Task: estimate the r2SCAN meta-GGA result for H at the coincidence interface of Rh(111) with Ta-terminated WC-type TaN(0001) (one solute atom per 1.00 nm², matched at 16:13 surface cells, rotated by 13.9°, TaN strained by 1.5% and 1.5%) (remark: this method missed its lab check; an idealized interface, with no sites tried inside the TaN; the host has moments that may be an artifact; the conductor would break within itself first).
Answer: Rice-Wang change in work of separation per solute atom, solute on the TaN fracture surface (negative if embrittling) -1.27 eV and segregation-induced change in W_sep per unit area (solute staying on the TaN fracture surface) -0.20 J/m2

Task: estimate the DFT (PBEsol) result for the band of the scissor of SiH2 bonded to Cl and Ge (one mode per cell) at the reacting site after the step SiH2Cl2(g) → SiH2Cl* + Cl* (at two bonded surface atoms (bare Ge and bare Ge)) on otherwise H-terminated Si(110) (simulation cell of 1.3 nm²) (remark: not checked against measurements; the product may have lower forms).
Answer: absolute IR intensity A per cell (E-field perpendicular to the surface) 2.6 km/mol

Task: estimate the HSE06-D3(BJ)//r2SCAN+rVV10 with a ωB97M-V cluster correction result for the reaction SiH3(g) + H* → SiH4(g) (abstraction by a radical) at a surface Ge atom on Ge(111)-H surface (surface supercell of 1.25 nm²) (remark: r2SCAN+rVV10 missed its lab check on barriers; its electronic state is in doubt; no saddle was found; the barrier from the intact adsorbed state is unknown).
Answer: overall kinetic barrier for reaction and desorption (largest cumulative climb between any state and a later one) 0.21 eV

Task: estimate the PBE0-D3(BJ)//ωB97X-D3(BJ) result for the gas-phase dissociation ZnMe2(NHMe2) → ZnMe(NHMe2) + CH3 (remark: not checked against measurements).
Answer: 0 K bond dissociation energy 3.06 eV

Q: What does scalar-relativistic Hartree-Fock give for a single gas-phase pair of neutral N and Ge atoms (lowest state found, head-on (180° c.m. scattering), c.m. energies) (remark: not checked against measurements)?
A: The minimum interatomic separation R_min in a collision at 1000 eV is 0.3843 Å and the minimum interatomic separation R_min in a collision at 3000 eV is 0.2392 Å.

Task: estimate the DFT (PBEsol) result for polar orthorhombic (Pca21) ZrO2 with Y on 6.25% of the cation sites and compensating vacancies on 1.56% of the O sites ((111) film at 0% biaxial strain, one quasi-random Zr30Y2O63 cell) (remark: not checked against measurements).
Answer: a lattice parameter 5.260 Å, cell length b 5.067 Å and unit-cell edge c 5.105 Å

Task: estimate the ωB97M-V/SMD//B3LYP-D4 result for the aqueous cleavage of the Si-N bond of Si(CH2SiH3)(OH)2-NHSiH3 (a cluster model of SiCN) by acid hydrolysis with H3O⁺ (3 further explicit waters, etchant at 1 mol/L, associative path) (remark: this method missed its lab check).
Answer: ΔG(separated reactants → reactant complex) at 25 °C 21.9 kJ mol⁻¹, G_rel of the 1st TS (forming Si–O bond, 25 °C, zero at separated reactants) 39.4 kJ mol⁻¹, Gibbs free energy of the intermediate (adduct) relative to the separated reactants at 25 °C 26.9 kJ mol⁻¹, Gibbs free energy of TS2 (Si–N bond cleavage with H transfer) relative to the separated reactants at 25 °C 44.9 kJ mol⁻¹ and ΔG of the product complex vs. separated reactants (25 °C) -27.5 kJ mol⁻¹

Task: estimate the r2SCAN ΔSCF on r2SCAN+rVV10 geometries result for an Al atom (bonded to 3 Cl, and to Si of the surface) of intact adsorbed AlCl3 on clean NiSi(010) (Pnma setting, b the shortest axis) (areal coverage of 0.89 per square nanometer) (remark: its lab check passed, but had no case like this; the thin slab distorts; the surface is metastable, as it has a lower form; its calibration, in a metal, may not carry over).
Answer: Al 2p3/2 core-level binding energy relative to EF (calibrated against one experimental peak) 74.15 eV

Task: estimate the ωB97M-V/SMD//B3LYP-D4 result for the aqueous cleavage of the Si-O bond of Si(OSi(OH)3)(OH)2-OSi(OH)3 (a cluster model of SiO2) by water (model with 3 extra explicit waters, reacting associatively in pure water) (remark: this method missed its lab check).
Answer: contribution of the gas-phase electronic energy to Δ‡G at T = 25 °C 46.9 kJ mol⁻¹, implicit-solvent correction to the activation free energy at 25 °C 21.7 kJ mol⁻¹, contribution of the zero-point energy change to the free energy of activation at 25 °C 5.6 kJ mol⁻¹, thermal enthalpy correction to ΔG‡ (excluding ZPE) at 25 °C -5.6 kJ mol⁻¹ and ΔG‡ − ΔH‡ at 25 °C (entropic term, −TΔS‡) 12.6 kJ mol⁻¹

Task: estimate the ωB97M-V/SMD//B3LYP-D4 result for the aqueous cleavage of the Si-H bond of Si(SiH3)3-H (a cluster model of silicon) by HO2⁻ (keeping its O-O bond) (3 additional explicit water molecules, 1 M etchant, associative mechanism) (remark: this method missed its lab check).
Answer: contribution of the gas-phase electronic energy to Δ‡G at T = 25 °C -41.5 kJ mol⁻¹, implicit-solvent correction to the activation free energy at 25 °C 78.2 kJ mol⁻¹, contribution of the zero-point energy change to the free energy of activation at 25 °C -4.6 kJ mol⁻¹, thermal enthalpy correction to ΔG‡ (excluding ZPE) at 25 °C 0.2 kJ mol⁻¹ and ΔG‡ − ΔH‡ at 25 °C (entropic term, −TΔS‡) 51.6 kJ mol⁻¹

Q: What does HSE06 hybrid DFT give for Cu on Mg's site in MgO (space group Fm-3m) (in its lowest form at each charge) (remark: the supercell may bias an open shell's anisotropy; not checked against measurements)?
A: The (+1/0) charge transition level above the VBM at -1.5% hydrostatic volume change is 1.418 eV, the (+1/0) charge transition level above the VBM at +1.5% hydrostatic volume change is 1.366 eV, the ε(+1/0) − E_VBM at -2% (001) biaxial strain, lowest-energy orientation is 1.260 eV, the ε(+1/0) − E_VBM at +2% (001) biaxial strain, lowest-energy orientation is 1.226 eV, the (+1/0) charge transition level above the VBM at -1% strain under uniaxial stress along [110], most favorable defect orientation is 1.341 eV and the (+1/0) charge transition level above the VBM at +1% strain under uniaxial stress along [110], most favorable defect orientation is 1.313 eV.

Task: estimate the rev-vdW-DF2 result for N2H4* on Rh(211).
Answer: ΔZPVE on adsorption 0.08 eV, net atoms-in-molecules (AIM) charge of the adsorbate 0.24 e, ΔΦ_ads at an area of 1.07 nm² per adsorbate -1.40 eV and highest adsorbate normal-mode frequency (harmonic approximation) 3419 cm-1

Q: What does HSE06 ΔSCF on r2SCAN+rVV10 geometries give for an O atom (in C9H23Al2O2; bonded to C and 2 Al; one of 2 alike) of the adsorbed product of the step O-SiMe3* + [AlMe2(OiPr)]2 → O-Al2Me3(OiPr)2* + SiMe4 (earlier: SiMe3(NMe2) binds at O-H and loses NMe2 as HNMe2) on α-cristobalite SiO2 (101) with silanol number αOH = 4.9 nm⁻² (single silanols) (areal coverage of 0.61 per square nanometer) (remark: not checked against measurements; the product may have lower forms)?
A: The core-level O 1s binding-energy shift (relative to O bonded to C and 2 Al in gaseous [AlMe2(OiPr)]2) is 0.16 eV.

Task: estimate the HSE06 on r2SCAN+rVV10 geometries result for h-BN-like GaN with 50% Sc substitution on the cation sublattice, layers constrained to be planar (lattice-matched in plane to wurtzite (0001), biaxially strained by +3%, one SQS supercell (Ga24Sc24N48)) (remark: this method missed its lab check).
Answer: calculated Eg (counting any defect levels) 2.51 eV

Q: What does r2SCAN-D4//ωB97X-D3(BJ) give for the H-loss channel forming TaHF2⁻ in DEA to gaseous TaH2F2 (remark: not checked against measurements)?
A: The thermochemical threshold at 0 K is 2.25 eV.

Task: estimate the r2SCAN+rVV10//PBE0-D3(BJ) result for the gas-phase reaction Rh2Cl2(CO)4 → 2 RhCl(CO)2 (remark: not checked against measurements).
Answer: ΔH_diss(298 K) 235.6 kJ mol⁻¹